Computed values

DFT (PBE) gives a neutral Mn-on-Co antisite (next to 2 Fe, 2 Mn and 4 Si) in MnFe2Co6Si3 (I4/mmm) (24-atom cell) a density of states within about 0.4 eV of the Fermi level of 0.563 states/eV per atom, a spin polarisation near the Fermi level of -3.59 %, a net spin moment of the cell of 31.26 μB and a largest spin moment on one atom of 2.941 μB.
AM05 gives NbWS$_{2}$Se$_{2}$ (Pmm2, no. 25) (remark: doubtful) a density of states within about 0.4 eV of the Fermi level of 0.448 states/eV per atom.